## o-HfO2 (Pca21, no. 29), complex formed by substitutional Mg on the Hf site and substitutional Zr on the Hf site (Mg_Hf–Zr_Hf)
HSE06 results
remark: the host may rearrange around Mg_Hf(0)
binding energy (positive if they attract) (Mg_Hf(0) + Zr_Hf(0) → Mg_Hf–Zr_Hf(0)): 0.53 eV

## InGaZnO4 (P2/m, no. 10), complex formed by substitutional Al on the Ga site and substitutional Li on the Zn site (Al_Ga–Li_Zn), ordered alloy phase
r2SCAN results
binding energy (positive if they attract) (Al_Ga(0) + Li_Zn(0) → Al_Ga–Li_Zn(0)): 0.03 eV
binding energy (positive if they attract) (Al_Ga(0) + Li_Zn(-1) → Al_Ga–Li_Zn(-1)): 0.03 eV

## wurtzite ZnO (P63mc, no. 186), complex formed by substitutional N on the O site and substitutional N on the O site (N_O–N_O)
HSE06 results
remark: the host may rearrange around N_O–N_O(+3); the host may rearrange around N_O(+3)
binding energy (positive if they attract) (Fermi level at the valence band's top): 2.26 eV

## monoclinic ZrO2 (P21/c), Ga on Zr's site next to N on O's site
r2SCAN results
remark: the host may rearrange around N_O(+3)
binding energy (positive if they attract) (Ga_Zr(-1) + N_O(+3) → Ga_Zr–N_O(+2)): 2.57 eV

## alpha-Al2O3 (R-3c), Mg on Al's site next to a vacancy of Al
HSE06 results
remark: Mg_Al–v_Al(+2) can rearrange into a lower defect; the host may rearrange around Mg_Al–v_Al(+2); Mg_Al–v_Al can rearrange into a lower defect; v_Al(+3) can rearrange into a lower defect; the host may rearrange around v_Al(+3); v_Al can rearrange into a lower defect
binding energy (positive if they attract) (Fermi level at the valence band's top): 0.55 eV

## rock-salt MgO, complex formed by substitutional Sc on the Mg site and a Mg monovacancy (Sc_Mg–V_Mg)
r2SCAN results
binding energy (positive if they attract) (Sc_Mg(+1) + v_Mg(+1) → Sc_Mg–v_Mg(+2)): 0.01 eV
binding energy (positive if they attract) (Sc_Mg(+1) + v_Mg(0) → Sc_Mg–v_Mg(+1)): 0.34 eV
binding energy (positive if they attract) (Sc_Mg(+1) + v_Mg(-1) → Sc_Mg–v_Mg(0)): 0.70 eV
binding energy (positive if they attract) (Sc_Mg(+1) + v_Mg(-2) → Sc_Mg–v_Mg(-1)): 1.07 eV

## quartz (SiO2) (P3221, no. 154), complex formed by substitutional As on the Si site and F at an interstitial site (As_Si–F_i)
PBE0 results
remark: the host may rearrange around As_Si–F_i(-2); F_i can rearrange into a lower defect
binding energy (positive if they attract) (As_Si(-1) + F_i(-1) → As_Si–F_i(-2)): -0.47 eV

## diamond cubic Si (Fd-3m), As on Si's site next to S on Si's site
r2SCAN results
binding energy (positive if they attract) (As_Si(+1) + S_Si(0) → As_Si–S_Si(+1)): 1.03 eV